First-principles data

Crystal  Space group  System  Method  Remark  Result  expt.
Mg₂Au₂Ag(101) surface  P4/mbm  d_slab = 11.9 Å  HSE06  -  workfunction 3.70 eV  -
VHf₂SeS₅  Cm  -  r2SCAN+rVV10  -  average volume per atom 21.5 Å³/atom  -
MgNiAu₆  P4/mmm  Ca_Mg, on 1 of 4 sublattice sites  PBEsol  -  DOS within ~0.4 eV of EF 0.502 states/eV per atom  -
URu₂Si₂  C2/m  -  LDA  -  DOS within ~0.4 eV of EF 1.437 states/eV per atom; highest spin moment of any atom 1.400 Bohr magnetons  URu2Si2 (phase not stated): ordered moment 0.03 μB (for U, 3 K, neutron and x-ray diffraction)
LaCN₂F(110) surface  P2₁/m  d_slab = 12.6 Å  HISS  -  EA 1.71 eV  -
Ga₂NAs  R3m  neutral V_As, 28-atom cell, μi = μi(pure element)  PBEsol  -  formation enthalpy 0.08 eV  -
PtPd6Au  P4/mmm  Cu substituting for Pt, 1 in 4  r2SCAN  -  cell length a 3.936 Å; lattice constant c 7.833 Å; average of the 12 shortest interatomic distances from the doping site 2.733 Å; per-atom volume change ΔV/V0 -0.634 %  -
Co₃Ga(100) surface  I4/mmm  d_slab = 7.2 Å  HSE06  -  magnetic moment per atom 1.33 μ_B/atom  -
ordered In₀.₅Ga₀.₅Se  P3m1  Bi_Se (site 4 of 4), on 1 of 16 sublattice sites  HSE03  -  calculated largest energy gap near the Fermi level 0.476 eV; calculated E_gap (HOMO-LUMO) 0.000 eV  -
MgLa₂Y  P4mm  neutral La_Mg, 32 atoms per supercell  PBEsol  -  DOS within ~0.4 eV of EF 1.298 states/eV per atom  -
Na₂LiRhH₆(110) surface  Fm3̄m  d_slab = 5.1 Å  LAK  -  calculated VBM–CBM gap 3.45 eV  -
SrAgO₂  P4/mmm  neutral V_Sr, 32-atom cell, μi = μi(pure element)  MS-B86bl  doubtful: it includes the strain energy of another functional's geometry  formation enthalpy 6.35 eV  -